Calculations on the reaction [C2H3O2]* + AlMe3 → Me* + [C2H3O2]AlMe2* (AlMe3 = trimethylaluminium) at a full inhibitor layer of acetic acid (bound by AcOH → C2H3O2* + ½ H2; 7.4 per nm²) on clean W(110) surface (1.48 nm² cell) with optB88-vdW//r2SCAN+rVV10 (remark: not checked against measurements; the top may be a constrained point on the way into the layer) yield a ΔE‡ relative to the separated reactants of 1.50 eV. With optB88-vdW//r2SCAN+rVV10, we obtain for the reaction O-H* + HfI4 → O-HfI3* + HI at a full inhibitor layer of bis(dimethylamino)dimethylsilane (bound by SiMe2(NMe2)2 + H* → SiC4H12N* + C2H7N; 2.1 per nm²), less one molecule per cell, on amorphous SiO2 with 4.1 OH/nm² (1.45 nm² cell) (remark: not checked against measurements; an unconfirmed saddle; one patch of a glass that a learned potential made; the reference layer relaxed to a lower form; the slab has a lower form) a ΔE‡ relative to the separated reactants of -0.36 eV, a surface reaction barrier starting from the adsorbed state of 0.44 eV and a change in transition-state energy due to the inhibitor (inhibited − uninhibited, most favorable site on each) of 0.51 eV. Calculations on the reaction Si-CH3 + H2 → Si-H + CH4 of one molecule with one Si-CH3 bond in organosilicate glass (SiCOH) with two methyl groups to three Si (modelled as Si27C18O45H54) (at one 1.83 Å bond picked for a low transition state, with the attacked Si bonded to 3 O and 1 C, and the leaving C to 3 H and 1 Si at angles of 110°, 111° and 113° to the bond) with PBE0-D3(BJ) on r2SCAN+rVV10 geometries (remark: barely checked against measurements; the glass is a bond-switching model; other bonds change too; probably about 0.2 eV too low, to judge by coupled cluster on molecules) yield an energy of the transition state with respect to the separated reactants (free molecule and glass) of 2.83 eV and an activation barrier ΔE‡ referenced to the molecule's most stable precursor state at the bond of 2.88 eV. Calculations on the reaction O-H* + Hf(NEtMe)4 → O-Hf(NEtMe)3* + HNEtMe (Hf(NEtMe)4 = tetrakis(ethylmethylamido)hafnium) at a full inhibitor layer of trimethoxy(propyl)silane (bound by Si(nPr)(OMe)3 + H* → SiC5H13O2* + CH4O; 2.5 per nm²), less one molecule per cell, on amorphous HfO2 with 6.7 OH/nm² (1.19 nm² cell) with optB88-vdW//r2SCAN+rVV10 (remark: not checked against measurements; one patch of a glass that a learned potential made) yield a ΔE‡ relative to the separated reactants of -0.02 eV, a change in transition-state energy due to the inhibitor (inhibited − uninhibited, most favorable site on each) of 2.15 eV, a reaction energy before product desorption, relative to the separated reactants of -1.13 eV and a reaction energy including product desorption, relative to the separated reactants of -0.87 eV. With HSE06-D3(BJ)//r2SCAN+rVV10, we obtain for the reaction Ru(EtCp)2 → C14H17Ru* + H* (by C-H scission; Ru(EtCp)2 = bis(ethylcyclopentadienyl)ruthenium) on amorphous MoO3 with 4.1 OH per nm² (a model of molybdenum's native oxide) (1.46 nm² cell) (remark: r2SCAN+rVV10 missed its lab check on barriers; a lower path may exist; its electronic state is in doubt; one patch of a glass that a learned potential made) a ΔE‡ relative to the separated reactants of -0.01 eV. With r2SCAN on r2SCAN+rVV10 geometries, we obtain for the reaction Si-Si + H2O → Si-OH + H-Si of one molecule with one Si-Si bond in Si52N56H16 model of Si-rich a-SiN:H with 13% hydrogen content (at one 2.58 Å bond picked as typical, with the attacked Si bonded to 3 N and 1 Si, and the leaving Si to 3 N and 1 Si at angles of 100°, 117° and 123° to the bond) (remark: barely checked against measurements; the glass is a bond-switching model; other bonds change too; probably about 0.2 eV too low, to judge by coupled cluster on molecules; the highest of 2 saddles) an energy of the transition state with respect to the separated reactants (free molecule and glass) of 1.87 eV and an activation barrier ΔE‡ referenced to the molecule's most stable precursor state at the bond of 1.42 eV. With r2SCAN+rVV10, we obtain for the reaction MoCp2H2 → C10H11Mo* + H* (by C-H scission; MoCp2H2 = bis(cyclopentadienyl)dihydridomolybdenum) on clean Mo(110) surface (1.12 nm² cell) (remark: this method missed its lab check on barriers) a ΔE‡ relative to the separated reactants of -3.10 eV. Calculations on the reaction Mo(CO)6 → MoC6O6(NH2)* (in which the surface's Si-N bond parts, with what it took from the surface in brackets) at a full inhibitor layer of acetylacetone (enol) (bound by Hacac + NH2* → C5H7O2* + NH3; 3.4 per nm²), less one molecule per cell, on amorphous Si3N4 with 4.3 NH2 and 4.3 NH per nm² (1.16 nm² cell) with r2SCAN+rVV10 (remark: not checked against measurements; an unconfirmed saddle; its edge-sharing tetrahedra may be unusually reactive; one patch of a glass that a learned potential made; the slab has a lower form) yield a ΔE‡ relative to the separated reactants of 1.00 eV, a surface reaction barrier starting from the adsorbed state of 1.64 eV and a change in transition-state energy due to the inhibitor (inhibited − uninhibited, most favorable site on each) of 0.00 eV. With rev-vdW-DF2 on r2SCAN+rVV10 geometries, we obtain for the reaction Si-O + NH3 → Si-NH2 + H-O of one molecule with one Si-O bond in OSG network (SiCOH) of composition Si22C22O33H66 with as many CH3 groups as silicon atoms (at one 1.63 Å bond picked as typical, with the attacked Si bonded to 3 O and 1 C, and the leaving O to 2 Si at an angle of 148° to the bond) (remark: barely checked against measurements; the glass is a bond-switching model; probably about 0.2 eV too low, to judge by coupled cluster on molecules) an energy of the transition state with respect to the separated reactants (free molecule and glass) of 1.50 eV and an activation barrier ΔE‡ referenced to the molecule's most stable precursor state at the bond of 1.47 eV. Calculations on the reaction MoO2Cl* + H2 → MoHO2* + HCl on TiN(111), with a full layer of O in the places of the next N, and H on one O in three, carrying the product of O-H* + MoO2Cl2 → O-MoO2Cl* + HCl (0.93 nm² cell) with optB88-vdW//r2SCAN+rVV10 (remark: not checked against measurements; a structure isn't fully relaxed) yield a ΔE‡ relative to the separated reactants of 1.64 eV, a reaction energy before product desorption, relative to the separated reactants of 1.10 eV and a by-product desorption energy of 0.34 eV. With r2SCAN on r2SCAN+rVV10 geometries, we obtain for the reaction Si-C + H2O → Si-OH + H-C of one molecule with one Si-C bond in a-SiCN:H (21 at.% H, Si46N32C26H28) (at one 1.92 Å bond picked for a low transition state, with the attacked Si bonded to 2 N and 2 C, and the leaving C to 1 H and 3 Si at angles of 84°, 111° and 113° to the bond) (remark: barely checked against measurements; the glass is a bond-switching model; other bonds change too; this glass's gap and easiest reactions may be those of defects; probably about 0.2 eV too low, to judge by coupled cluster on molecules; the highest of 2 saddles; a higher saddle may lie on the way; counted from a lower form of the glass) an energy of the transition state with respect to the separated reactants (free molecule and glass) of 0.67 eV. Calculations on the reaction [C4H10O3P]H* + HfCl4 → [C4H10O3P]HfCl3* + HCl at a full inhibitor layer of butylphosphonic acid (bound by BuPO3H2 + OH* → PC4H10O3* + H2O; 3.4 per nm²), less one molecule per cell, on amorphous TiO2 with 4.1 OH per nm² (1.46 nm² cell) with HSE06-D3(BJ)//r2SCAN+rVV10 (remark: not checked against measurements; an unconfirmed saddle; one patch of a glass that a learned potential made; the reference layer relaxed to a lower form) yield a ΔE‡ relative to the separated reactants of -0.76 eV and a surface reaction barrier starting from the adsorbed state of 0.68 eV. Calculations on the reaction Ru(EtCp)(dmpd) → C14H19Ru* + H* (by C-H scission; Ru(EtCp)(dmpd) = (2,4-dimethylpentadienyl)(ethylcyclopentadienyl)ruthenium) at a full inhibitor layer of acetic acid (bound by AcOH → C2H3O2* + ½ H2; 7.6 per nm²), less one molecule per cell, on bare Ru(0001) (1.57 nm² cell) with optB88-vdW//r2SCAN+rVV10 (remark: not checked against measurements) yield a ΔE‡ relative to the separated reactants of 1.11 eV, a surface reaction barrier starting from the adsorbed state of 1.83 eV and a change in transition-state energy due to the inhibitor (inhibited − uninhibited, most favorable site on each) of 2.16 eV. With PBE0-D3(BJ) on r2SCAN+rVV10 geometries, we obtain for the reaction B-N + HF → B-F + H-N of one molecule with one B-N bond in amorphous SiBCN with 8% H (modelled as Si28B24N54C8H10) (at one 1.46 Å bond picked as typical, with the attacked B bonded to 3 N, and the leaving N to 1 B and 2 Si at angles of 81° and 83° to the bond) (remark: barely checked against measurements; the glass is a bond-switching model; this glass's gap and easiest reactions may be those of defects; probably about 0.2 eV too low, to judge by coupled cluster on molecules; the highest of 2 saddles; a higher saddle may lie on the way) an energy of the transition state with respect to the separated reactants (free molecule and glass) of 0.93 eV. Calculations on the reaction Si-H + HBr → Si-Br + H2 of one molecule with one Si-H bond in Si44N62H26 supercell representing amorphous SiN:H with 20 at% H (at one 1.48 Å bond picked as typical, with the attacked Si bonded to 1 H and 3 N, and the leaving H to 1 Si) with PBE0-D3(BJ) on r2SCAN+rVV10 geometries (remark: barely checked against measurements; the glass is a bond-switching model; probably about 0.2 eV too low, to judge by coupled cluster on molecules) yield an energy of the transition state with respect to the separated reactants (free molecule and glass) of 1.58 eV and an activation barrier ΔE‡ referenced to the molecule's most stable precursor state at the bond of 1.37 eV. Calculations on the reaction GeH4 → GeH3* + H* (with the H going to the surface's O) on amorphous Al2O3 with 7.2 OH/nm² (1.11 nm² cell) with ωB97M-V//r2SCAN+rVV10 (remark: r2SCAN+rVV10 missed its lab check on barriers; one patch of a glass that a learned potential made; the slab has a lower form) yield a ΔE‡ relative to the separated reactants of 1.33 eV. With ωB97M-V//r2SCAN+rVV10, we obtain for the reaction Ru(tmm)(CO)3 → Ru(tmm)(CO)2* + CO (Ru(tmm)(CO)3 = tricarbonyl(trimethylenemethane)ruthenium) at a full inhibitor layer of 3-hexyne (bound by hexyne + H* → C6H11*; 3.0 per nm²) on hydroxylated monoclinic ZrO2(-111), with 4.5 bridging OH per nm² (1.33 nm² cell) (remark: not checked against measurements; from a constrained structure, not a true saddle) a ΔE‡ relative to the separated reactants of 3.75 eV, a surface reaction barrier starting from the adsorbed state of 4.27 eV and a change in transition-state energy due to the inhibitor (inhibited − uninhibited, most favorable site on each) of 3.06 eV. Calculations on the reaction O-H* + MoCl5 → O-MoCl4* + HCl at a full inhibitor layer of butylphosphonic acid (bound by BuPO3H2 + OH* → PC4H10O3* + H2O; 1.4 per nm²), less one molecule per cell, on amorphous WO3 with 4.1 OH per nm² (a model of tungsten's native oxide) (1.46 nm² cell) with optB88-vdW//r2SCAN+rVV10 (remark: not checked against measurements; one patch of a glass that a learned potential made) yield a ΔE‡ relative to the separated reactants of -0.48 eV, a surface reaction barrier starting from the adsorbed state of 0.54 eV, a change in transition-state energy due to the inhibitor (inhibited − uninhibited, most favorable site on each) of -0.10 eV, a reaction energy before product desorption, relative to the separated reactants of -1.12 eV and a reaction energy including product desorption, relative to the separated reactants of -0.73 eV. With rev-vdW-DF2//r2SCAN+rVV10, we obtain for the reaction SiH3(NiPr2) → C6H16NSi* + H* (by C-H scission; SiH3(NiPr2) = (diisopropylamino)silane) at a full inhibitor layer of aniline (bound by aniline → C6H6N* + ½ H2; 5.4 per nm²) on clean Cu(111) surface (1.48 nm² cell) (remark: not checked against measurements; a surface atom is drawn up, over an unknown barrier; from a constrained structure, not a true saddle) a ΔE‡ relative to the separated reactants of 2.91 eV, a surface reaction barrier starting from the adsorbed state of 3.31 eV and a change in transition-state energy due to the inhibitor (inhibited − uninhibited, most favorable site on each) of 2.57 eV. Calculations on the reaction Si-O + NH3 → Si-NH2 + H-O of one molecule with one Si-O bond in non-crystalline SiO2 with 1 mol of OH per 6 mol of Si (simulation cell Si36O75H6) (at one 1.64 Å bond picked for a low transition state, with the attacked Si bonded to 4 O, and the leaving O to 2 Si at an angle of 120° to the bond) with r2SCAN+rVV10 (remark: barely checked against measurements; the glass is a bond-switching model; probably about 0.2 eV too low, to judge by coupled cluster on molecules) yield an energy of the transition state with respect to the separated reactants (free molecule and glass) of 0.31 eV and an activation barrier ΔE‡ referenced to the molecule's most stable precursor state at the bond of 0.90 eV. Calculations on the reaction Si-N + NH3 → Si-NH2 + H-N of one molecule with one Si-N bond in amorphous Si2N2O (at one 1.87 Å bond picked for a low product, with the attacked Si bonded to 1 O and 3 N, and the leaving N to 3 Si at angles of 89° and 153° to the bond) with r2SCAN+rVV10 (remark: barely checked against measurements; a learned potential made the glass; probably about 0.2 eV too low, to judge by coupled cluster on molecules; the highest of 2 saddles) yield an energy of the transition state with respect to the separated reactants (free molecule and glass) of 0.52 eV and an activation barrier ΔE‡ referenced to the molecule's most stable precursor state at the bond of 1.02 eV. With PBE0-D3(BJ) on r2SCAN+rVV10 geometries, we obtain for the reaction As-As + H2O → As-OH + H-As of one molecule with one As-As bond in As2Se3 glass (at one 2.48 Å bond picked as typical, with the attacked As bonded to 2 Se and 1 As, and the leaving As to 2 Se and 1 As at angles of 87° and 88° to the bond) (remark: barely checked against measurements; a learned potential made the glass; other bonds change too; probably about 0.2 eV too low, to judge by coupled cluster on molecules) an energy of the transition state with respect to the separated reactants (free molecule and glass) of 1.84 eV and an activation barrier ΔE‡ referenced to the molecule's most stable precursor state at the bond of 2.29 eV.